Simulation summary

## Zr2TaFe, thin (110)-oriented layer, approx. thickness 9 Å, Mn instead of the outermost Fe
DFT-PBEsol results
mean NN distance: 2.613 Å
thickness d from the bottommost to the topmost atom: 6.736 Å
minimum distance d_min from a substitution site to any atom in the rest of the slab: 2.451 Å

## Hf3Ti2Se8Te2, Sb substituting for Se (site 1 of 8) in a sheet, 1 in 16
hybrid DFT (HSE06) results
calculated HOMO-LUMO energy gap ΔE_HL: 0.000 eV

## Ti5Co6Zn (Immm), (001) surface, 18.6 Å film
DFT (r2SCAN) results
remark: doubtful
work function: 4.47 eV

## In3Ga4P4As3 (R3m), Sn at the P position (SnP) (next to 4 In), 1/12 substitution
DFT-PBEsol results
remark: doubtful: it relaxed to a cell whose proportions differ from the given one's by over 8%
substitution energy: 1.72 eV